tetragonal ordered MgS0.4Se0.6 [I-4m2]
functional: PBE
cell volume per atom: 25.3 Å^3/atom

19H-SiC [P3m1]
functional: LDA
remark: doubtful: it includes the strain energy of another functional's geometry
ΔH_f: -0.25 eV atom⁻¹
experimental value: SiC (cubic, beta, F-43m): formation enthalpy = -65.3 kJ/mol, or -0.338 eV/atom (298.15 K)

trigonal MoCrN2 [P-3m1], under biaxial strain of +1% in the (0001) plane
functional: PW91
density of states within about 0.2 eV of the Fermi energy: 0.663 states/eV per atom
average Fermi velocity: 4.392 10⁵ m/s

monoclinic AgW3Ta [Cm], uniaxially strained by +2% along [001]
functional: r2SCAN
cell volume per atom: 16.7 Å^3/atom

trigonal ordered Ga0.5Al0.5Sb [P3m1], under biaxial strain of -1.5% in the (11-20) plane
functional: PBE0
calculated band gap: 1.21 eV

trigonal Ti3SrBa2O9 [P3m1]
functional: rigid-ion Morse (force field)
remark: doubtful
lowest optical phonon frequency at Γ (imaginary shown as negative): 119.5 cm⁻¹

trigonal CrAu2ScO4 [P-3m1]
functional: MACE-MPA-0 (machine-learned potential)
Hill shear modulus: 46.33 GPa
polycrystalline Young's modulus (Hill): 124.1 GPa
elastic modulus C11: 181.5 GPa
elastic modulus C12: 80.10 GPa
elastic modulus C13: 90.21 GPa
elastic modulus C33: 316.7 GPa

orthorhombic Al4NiPt2Co [Amm2], under biaxial strain of +3% in the (001) plane
functional: PBEsol
calculated band gap: 0.00 eV

orthorhombic ZnCdGeO4 [Imma], under biaxial strain of +1.5% in the (010) plane
functional: PBEsol
first-shell O bond distance (max.): 2.235 Å
out-of-plane strain ε_⊥ for the (010) orientation: -1.577 %

cubic Al2LuLaO6 [Fm-3m]
functional: RPBE
electron effective mass: 0.53 m_e

rhombohedral AlGa4InP6 [R3], under biaxial strain of -2% in the (0001) plane
functional: GFN1-xTB (tight binding)
strain-induced change in total energy: 9.212 meV per atom
avg. in-plane stress (+ = tension): -3.363 GPa

cubic VTi [Pm-3m]
functional: MS2
remark: doubtful
density of states within about 0.2 eV of the Fermi energy: 2.230 states/eV per atom
average Fermi velocity: 3.063 10⁵ m/s
structural energy difference relative to the P-6m2 form: -61.17 meV per atom